Computed values

Formula  Space group  System  Functional  Result
Ca12RhCu11As12  P-62m  (11-24) slab  RPBE  RPBE adsorption energy of C 2.79 eV
Ca2P2O7  C2/c  -  r2SCAN+rVV10  bulk modulus 91 GPa
ThCu2Zn2  I4/mmm  -  DFT-r2SCAN  ΔHf -0.22 eV atom⁻¹
Sc4Ti9C11  C2/m  -  DFT-r2SCAN  modulus of rigidity 132 GPa